| Formula | Symmetry | System | Theory | Result |
|---|---|---|---|---|
| Ti4Al | I4/m | at the lattice parameters of Zr4Al | r²SCAN | average nearest-neighbor distance ⟨d_NN⟩ 3.033 Å; mean distance between the titanium site and the 12 closest atoms 3.132 Å |
| Ba2HFBr2 | P-4m2 | - | r²SCAN | unit-cell parameter a 4.540 Å; lattice constant c 7.404 Å; crystallographic density D_x 4.946 g/cc; average nearest-neighbor distance ⟨d_NN⟩ 2.919 Å |
| La2PTe | R-3m | on the lattice of La2AsTe | HSE06 | DOS within ~0.2 eV of E_F 0.382 states/eV per atom; average Fermi velocity 5.947 10⁵ m/s |
| MgCdHg2Te4 | P3m1 | - | r²SCAN | harmonic mean of the directional hole effective masses 0.114 m_0 |